{"compound": "C10H8O6Pb", "space_group": "C2/c", "method": "r²SCAN+rVV10", "bulk modulus [GPa]": 25}
{"compound": "Cu2Gd", "space_group": "Imma", "method": "r2SCAN", "mean Bader charge (Gd) [e]": 1.44, "mean Bader charge (Cu) [e]": -0.72}
{"compound": "CuZrGeAs", "space_group": "P4/nmm", "method": "r2SCAN", "resistivity times mean free path along worst axis [×10⁻¹⁶ Ω m²]": 34.0}
{"compound": "AlNiZr", "space_group": "P-62m", "method": "r2SCAN", "resistivity times mean free path along worst axis [×10⁻¹⁶ Ω m²]": 131}